Computed values

- orthorhombic ordered SrRu2SiAs0.5P0.5 (space group No. 38), -3% uniaxial strain along [010]: AM05 (remark: doubtful) ΔE vs. the undeformed cell 13.27 meV/atom
- Mg2Cd2SeS3 (space group P1): WC calculated energy gap 1.56 eV
- cubic PtSe2 (space group No. 227): PET-OMAD-S (machine-learned potential) (remark: without LO-TO splitting) maximum zone-center phonon frequency (no LO-TO splitting) 228 1/cm
- Lu2Zr2O7 pyrochlore: revPBE0 calculated energy gap 4.80 eV
- rhombohedral Ba2LaTaO6 (space group No. 148), +1.2% biaxial strain in the (10-10) plane: HSE calculated energy gap 5.04 eV
- RhPt2Zn (space group Cmmm), -4.5% biaxial strain in the (001) plane: HSE lowest zone-centre optic mode frequency (negative when imaginary) 82.17 1/cm
- Ta6AgPd3 (space group Amm2): GGA-PBEsol lowest zone-centre optic mode frequency (negative when imaginary) 57.44 1/cm
- tetragonal Ta2Pb (space group No. 139), -1.2% biaxial strain in the (110) plane: DFT-LDA electronic DOS in a window of about ±0.2 eV centered on the Fermi energy 0.410 states/eV per atom, mean Fermi velocity ⟨vF⟩ 5.324 10⁵ m/s, ΔE vs. the undeformed cell 6.015 meV/atom, mean in-plane stress (negative in compression) -4.209 GPa